First-principles data

Compound, Space group, Case, Functional, Remark, Result
rhombohedral Fe3Co3Si2, No. 160, -, DFT-r2SCAN, -, thermal expansion at 300 K (a) 8.5 ppm/K; thermal expansion at 300 K (b) 8.5 ppm/K; thermal expansion at 300 K (c) 8.3 ppm/K
Ti2Pd3, Cmcm, -, DFT-r2SCAN, -, plasma energy 3.0 eV; root mean square Fermi speed 0.29 ×10⁶ m/s; states of both spins at Fermi level 0.64 per eV per atom; electron phonon coupling lambda 0.40; transport electron phonon coupling 0.40; phonon energy below which half of the transport coupling lies 12 meV
orthorhombic ErCoSi2, No. 63, -, DFT-r2SCAN, -, phonon energy below which half of the resistivity at 77 K lies 13 meV
monoclinic Ca2Nb2O7, No. 12, at 600 K, DFT-r2SCAN, -, cubic forces at classical thermal displacements percent of harmonic 21; four phonon percent of heat carrying phonons scattering 21; tunnelling percent of conductivity 24
YMgAl, P-62m, holes, HSE06 + spin-orbit coupling, -, Seebeck coefficient at 900 K (doping 1e+18 per cm³) -22 μV/K; Seebeck coefficient at 900 K (doping 1e+19 per cm³) -22 μV/K; Seebeck coefficient at 900 K (doping 1e+20 per cm³) -19 μV/K; Seebeck coefficient at 900 K (doping 1e+21 per cm³) 23 μV/K
tetragonal Y2MgGe2, No. 127, -, HSE06 + spin-orbit coupling, -, undoped conductivity over relaxation time (300 K) 160 ×10¹⁸ per Ω m s; undoped conductivity over relaxation time (600 K) 160 ×10¹⁸ per Ω m s; undoped conductivity over relaxation time (900 K) 160 ×10¹⁸ per Ω m s
Y3Ir2In3, P-62m, -, DFT-r2SCAN, -, superconducting temperature at other mu star (0.10) 2.5 K; superconducting temperature at other mu star (0.16) 1.2 K
YAlTe3, Ama2, -, r2SCAN+rVV10, has imaginary modes, most imaginary phonon frequency -9 cm-1; highest phonon frequency 357 cm-1; highest longitudinal phonon frequency at gamma 357 cm-1
ZnZr(SO4)3, R3c, electrons, r2SCAN + spin-orbit coupling, "The electrons are so heavy that they may hop rather than move in bands, which the calculation assumes", Seebeck coefficient at 900 K (doping 1e+18 per cm³) -782 μV/K; Seebeck coefficient at 900 K (doping 1e+19 per cm³) -583 μV/K; Seebeck coefficient at 900 K (doping 1e+20 per cm³) -385 μV/K; Seebeck coefficient at 900 K (doping 1e+21 per cm³) -184 μV/K
ZnInAlTe3Se, P1, -, r2SCAN+rVV10 and r2SCAN, signs depend on the cell's orientation, piezoelectric stress coefficient (e21) 0.00 C/m²; piezoelectric stress coefficient (e22) -0.03 C/m²; piezoelectric stress coefficient (e23) -0.01 C/m²; piezoelectric stress coefficient (e24) 0.01 C/m²; piezoelectric stress coefficient (e25) -0.11 C/m²; piezoelectric stress coefficient (e26) -0.01 C/m²
SrCr2As2, I4/mmm, -, DFT-PBEsol, -, "plasma energy (carriers by spin, each) 2.1 eV; states at Fermi level (carriers by spin, each) 0.28 per eV per atom; electron phonon coupling lambda (carriers by spin, each) 0.34; transport electron phonon coupling (carriers by spin, each) 0.35"
MgMnO3, Pnma, -, r2SCAN+U, -, "rms displacement at 298 K (Mg, a) 0.069 Å; rms displacement at 298 K (Mg, b) 0.094 Å; rms displacement at 298 K (Mg, c) 0.074 Å; rms displacement at 298 K (Mn, a) 0.049 Å; rms displacement at 298 K (Mn, b) 0.051 Å; rms displacement at 298 K (Mn, c) 0.050 Å"
cubic NdRh3C, No. 221, holes, DFT-HSE06, -, Seebeck coefficient at 300 K (doping 1e+18 per cm³) -5 μV/K; Seebeck coefficient at 300 K (doping 1e+19 per cm³) -5 μV/K; Seebeck coefficient at 300 K (doping 1e+20 per cm³) -5 μV/K; Seebeck coefficient at 300 K (doping 1e+21 per cm³) 0 μV/K
CdSnSbAs, I212121, -, r2SCAN+rVV10, -, "rms displacement at 298 K (Cd, a) 0.148 Å; rms displacement at 298 K (Cd, b) 0.147 Å; rms displacement at 298 K (Cd, c) 0.149 Å; rms displacement at 298 K (Sn, a) 0.119 Å; rms displacement at 298 K (Sn, b) 0.118 Å; rms displacement at 298 K (Sn, c) 0.113 Å"
CaFe2O4, Cmcm, at 300 K, r2SCAN+U, -, frequency below which heat is carried (50%) 86 cm-1; frequency below which heat is carried (90%) 258 cm-1
rhombohedral Bi8Te9, No. 166, -, r2SCAN+rVV10, without LO-TO splitting, highest zone-center phonon frequency 144 cm⁻¹
hexagonal La3Mg3Pt2Cu, No. 189, -, DFT-r2SCAN, -, root mean square Fermi speed 0.41 ×10⁶ m/s; coupling weighted logarithmic mean phonon energy 10 meV; coupling weighted root mean square phonon energy 13 meV; lambda times mean square phonon energy 79 meV²; phonon energy below which half of lambda lies 9.7 meV; highest phonon energy 32 meV
Y2ZnS4, Fd-3m, -, DFT-r2SCAN, -, rms displacement along one axis at 298 K (Y) 0.091 Å; rms displacement along one axis at 298 K (Zn) 0.103 Å; rms displacement along one axis at 298 K (S) 0.092 Å
monoclinic BaCaCoN2, No. 12, -, DFT-r2SCAN, -, mean on site force constant (Ba) 93 N/m; mean on site force constant (Ca) 113 N/m; mean on site force constant (Co) 217 N/m; mean on site force constant (N) 149 N/m
rhombohedral BiNiO3, No. 146, -, r2SCAN+U and HSE06, -, elastic constant (C15) -5.4 GPa
rhombohedral Ca3LaRhO6, No. 167, -, DFT-r2SCAN, -, mean phonon frequency (Ca) 197 cm-1; mean phonon frequency (La) 146 cm-1; mean phonon frequency (Rh) 250 cm-1; mean phonon frequency (O) 370 cm-1
hexagonal La3TiP5, No. 193, -, r2SCAN + spin-orbit coupling, "The undoped crystal's own electrons and holes change the coefficient by 10 μV/K or more up to 10²¹ per cm³ at 300 K, up to 10²¹ at 600 K and up to 10²¹ at 900 K, and the second set's often at heavier doping and lower temperature too. Those values hang on the overlap, and on giving electrons and holes the same relaxation time. r2SCAN can close a real gap. HSE06 gives these bands no gap", "undoped Seebeck coefficient (a, 300 K) 31 μV/K; undoped Seebeck coefficient (a, 600 K) 52 μV/K; undoped Seebeck coefficient (a, 900 K) 60 μV/K; undoped Seebeck coefficient (c, 300 K) 8 μV/K; undoped Seebeck coefficient (c, 600 K) 12 μV/K; undoped Seebeck coefficient (c, 900 K) 17 μV/K"
tetragonal GeS2, No. 137, free carriers (electrons), r2SCAN + spin-orbit coupling, -, Seebeck coefficient at 900 K (doping 1e+18 per cm³) -538 μV/K; Seebeck coefficient at 900 K (doping 1e+19 per cm³) -349 μV/K; Seebeck coefficient at 900 K (doping 1e+20 per cm³) -217 μV/K; Seebeck coefficient at 900 K (doping 1e+21 per cm³) -130 μV/K
Mg3TeO6, R3, at 300 K, DFT-r2SCAN, -, frequency below which heat is carried in 100 nm grains (50%) 111 cm-1; frequency below which heat is carried in 100 nm grains (90%) 270 cm-1